| Crystal | Space group | System | Theory | Remark | Result |
|---|---|---|---|---|---|
| perovskite cell of 8 SrTiO3 units with 7 of its titanium atoms replaced by hafnium | - | one quasi-random cell, stress-free, space group P-1, pseudocubic axes a ≤ b ≤ c | PBEsol on r2SCAN+rVV10 geometries | not checked against measurements | avg. Ti Born effective charge (BEC, aa component) 6.26 e; average Born effective charge of Ti along the b axis 6.19 e; mean Z*_cc(Ti) 6.29 e; avg. O Born effective charge (BEC, aa component) -2.79 e; average Born effective charge of O along the b axis -2.80 e; mean Z*_cc(O) -2.81 e |
| transition state of the gas-phase protolysis Rh(Me-amd)(CO)2 + HCOOH → Rh(HCOO)(CO)2 + HMe-amd | - | singlet path; HMe-amd: N,N'-dimethylacetamidine, Me-amd: N,N'-dimethylacetamidinate | ωB97X-D3(BJ) | - | unsigned imaginary frequency ν_i 47 cm^-1; Σq_Hirshfeld (atoms of reactant 1) 0.38 e |
| Si in place of one Ti atom 1.0 Å below the Si-terminated C54-TiSi2(111) surface | - | axes a < b < c | rev-vdW-DF2 | this method missed its lab check on pure metals; the clean surface is partly reconstructed; a whole plane shifted sideways, so it may depend on the slab's size | substitution energy of Si for Ti relative to bulk Si and bulk Ti 2.62 eV; impurity segregation energy, E(this site) − E(same site type 4.7 Å deep) -1.43 eV |
| wurtzite AlN with 25% Ca and 25% Si on the cation sublattice | - | stress-free, one quasi-random Al24Ca12Si12N48 cell | HSE06 on r2SCAN+rVV10 geometries | this method missed its lab check | computed bandgap (counting any defect levels) 3.36 eV |
| uncovered (111) face of CoSi2 with a terminal silicon–cobalt–silicon trilayer | - | surface Co atom (bonded to 7 Si, and to Al of the adsorbate; 0.6 Å below the adsorbate-free surface's top heavy atom) beside intact adsorbed AlCl3, coverage 0.91 per nm² | PBEsol ΔSCF on r2SCAN+rVV10 geometries | its lab check passed, but had no case like this; its calibration, in a metal, may not carry over | Co 2p3/2 binding energy (referenced to the Fermi level, calibrated to one measured line) 778.75 eV |
| clean Si(001)-2x1 with its in-plane lattice constant changed by +3.0% | - | reaction AsH3(g) → AsH2* + H* (dissociative adsorption) at the two atoms of one dimer (bare Si and bare Si), 2.51 nm² cell | rev-vdW-DF2//r2SCAN+rVV10 | not checked against measurements | ΔE_ads before reaction (negative if bound) -0.85 eV; reaction energy relative to the separated reactants -2.35 eV |
| elementary step MoOCl3* + B* → MoOCl2* + BCl* on Mo(110) | - | - | harmonic transition-state theory on RPBE//rev-vdW-DF2 | only an estimate, as no saddle converged | lg(k_f/s⁻¹) at 200 °C, site-normalised, unit coverages 2.1; lg(k_f/s⁻¹) at 300 °C, site-normalised, unit coverages 4.1; lg(k_f/s⁻¹) at 400 °C, site-normalised, unit coverages 5.6; log10 of the reverse rate coefficient in s⁻¹ per surface site at 300 °C, for unit coverages of the reacting species 2.0 |
| Σ = 13 (510)[001] symmetrical tilt grain boundary decorated with titanium in face-centred cubic Cu | - | substituting for Cu, 1.02 solute atoms per nm² | r2SCAN | the functionals differ on the solute's moment | local magnetic moment on the Ti solute 0.77 μ_B |
| amorphous SiO2 with 4.1 OH/nm² | - | reaction [C5H13O2Si]* + Mo(PhEt)2 → [C5H13O2Si]Mo(PhEt)* + PhEt (Mo(PhEt)2 = bis(ethylbenzene)molybdenum) at a full inhibitor layer of trimethoxy(propyl)silane (bound by Si(nPr)(OMe)3 + H* → SiC5H13O2* + CH4O; 2.8 per nm²), less one molecule per cell,, 1.45 nm² cell, gas at 10 Pa | transition-state theory on r2SCAN+rVV10 | not checked against measurements; from a constrained structure, not a true saddle; one patch of a glass that a learned potential made; the constraint may raise the top; the slab has a lower form; with estimated vibrations | log10(net TOF / s⁻¹) at 150 °C, without competing reactions -25.6; log10(net TOF / s⁻¹) at 250 °C, without competing reactions -21.1; log10(net TOF / s⁻¹) at 350 °C, without competing reactions -18.0 |
| monoclinic HfO2 | P21/c | H migration by the interstitial mechanism, path: the lowest for long-range travel within one plane, charge +1 | PBEsol | not checked against measurements | migration barrier 0.50 eV |
| N_O defect in a-In-Zn-O (In/Zn = 1/2) | - | mean over sites | HSE06 (relaxed in HSE06) | a learned potential made the glass; not checked against measurements, and a related check on crystals missed | trap depth E_c − E_t (+1/0) 0.40 eV; trap depth E_c − E_t (0/-1) 0.63 eV; trap level E_t − E_v (+1/-1) 1.61 eV; trap level E_t − E_v (+1/0) 1.72 eV; trap level E_t − E_v (0/-1) 1.49 eV |
| non-crystalline In-Zn oxide of metal composition In:Zn = 5:1 | - | O atom (bonded to 3 In and 1 Zn; 3.20 Å from the defect) at an O vacancy holding two H (charge +2; as one H on metal and a hydroxyl; the missing O was bonded to 4 In and 1 Zn; nearest metals Zn at 2.0 Å, In at 2.3 Å, In at 2.6 Å, In at 2.7 Å and In at 2.8 Å) | LAK on r2SCAN geometries | such values missed their lab check; a learned potential made the glass | ¹⁷O quadrupolar coupling constant C_Q -2.89 MHz |
| single I-for-Si substitution 0.6 Å under the mixed Co–Si termination of CoSi(100) | - | I relaxes off the site | r2SCAN+rVV10 on rescaled rev-vdW-DF2 geometries | the same calculation in rev-vdW-DF2 missed its lab check on pure metals; the slab may have a lower magnetic state; the clean slab may be magnetic | reaction energy for substituting I for Si, consuming HI(g) and yielding ½ H2(g) and Si(s) 0.56 eV |
| gaseous TaEt | - | - | PBE0-D3(BJ) | - | r(Ta-C) between the central atom and the ligand 2.042 Å; central Ta atomic charge from intrinsic atomic orbitals 0.21 e; QTAIM charge on the central Ta 0.43 e |
| ZnO | - | oxygen vacancy defect, net spin 0 μB at charge +2 and 1 μB at charge +1 | HSE06 | one charge is never the lowest (negative U); such barriers missed their lab check, and real ones can be far lower | classical barrier for hole capture at charge state +1 (configuration-coordinate diagram) 0.11 eV |
| Al3Zr | Pm-3m | Al-Zr divacancy | RPBE | the same calculation in r2SCAN missed its lab check on diffusion in compounds; a lower path may exist | migration barrier 2.16 eV; E_a of diffusion including the defect formation energy, stoichiometric compound at 300 °C 3.32 eV; activation energy for migration, measured from the lowest-lying metastable configuration on the path 2.04 eV |